First-principles data

| Crystal | Space group | System | Method | Remark | Result |
|---|---|---|---|---|---|
| Nb3Te4 | P6_3/m, no. 176 | - | DFT (r2SCAN) | - | D(E) averaged from about 0.4 eV below to about 0.4 eV above E_F 0.413 states/eV per atom |
| (11-20) In2GaP2As surface | P-3m1, no. 164 | 9.5 Å film | HSEsol | doubtful: it includes the strain energy of another functional's geometry | surface energy σ 0.48 J m⁻² |
| (10-10) Ga3As2Sb surface | P31m, no. 157 | 12.3 Å film | DFT (r2SCAN) | - | calculated minimum direct band gap 1.177 eV |
| (010) HfZrCu3 surface | Cmcm, no. 63 | 12.6 Å film | r²SCAN+SOC | - | D(E) averaged from about 0.2 eV below to about 0.2 eV above E_F 0.521 states/eV per atom |
| (100) ScAsTe surface | P4/nmm, no. 129 | 9.7 Å film | DFT (r2SCAN) | - | surface energy σ 0.88 J m⁻² |
| ZrTiN | C2/m, no. 12 | neutral Zr vacancy defect, 36-atom cell | DFT (r2SCAN) | - | average outward relaxation of the first-neighbor shell around the defect 0.084 angstrom; largest atomic shift in the host crystal 0.085 angstrom |
| (100) Fe3PtNi2 surface | Pmma, no. 51 | 7.3 Å film | BEEF-vdW | doubtful: it includes the strain energy of another functional's geometry | surface energy σ 2.23 J m⁻² |
| Nb4B2SnP | P-6m2, no. 187 | - | LAK | - | D(E) averaged from about 0.4 eV below to about 0.4 eV above E_F 0.344 states/eV per atom |
| Ca2Ni2Ge | - | (100) slab, about 9 Å thick (on the ordered crystal's own axes) | hybrid DFT (HSE06) | - | calculated band gap E_g 0.00 eV |
| Ge2Sb4S3Te5 | Cm | neutral Te vacancy (site 4 of 5), 42-atom cell | rVV10 | - | calculated HOMO-LUMO energy gap ΔE_HL 0.056 eV |
| TaZn3 | P4/mmm | Ga substituting for Zn (next to 4 Ta and 8 Zn), 1 in 24 | DFT (r2SCAN) | - | ΔE_sub 0.27 eV |
| K4AgAu3Zr2S8 | C2, no. 5 | - | PET-OMat-S (machine-learned potential) | doubtful: the cell and its end members may not have kept one structure | mixing enthalpy with respect to C222 K2Ag2ZrS4 and C222 K2Au2ZrS4 0.286 meV per atom |
| AgBS2 | - | (100) slab, about 13 Å thick (on the ordered crystal's own axes), with Se for the outermost S | hybrid DFT (HSE06) | - | calculated band gap E_g 2.24 eV |
| SrYAgSe3 | P21/m | (010) surface, 8.2 Å film | hybrid DFT (HSE06) | - | E_vac − E_VBM 5.69 eV |
| YPt2Ge2 | P4/nmm, no. 129 | - | DFT (PBEsol) | - | formation energy per atom -0.91 eV per atom |
| CaAu2In2 | I4/mmm | (100) surface, 4.3 Å film | PET-OMat-S (machine-learned potential) | - | surface energy σ 0.55 J m⁻² |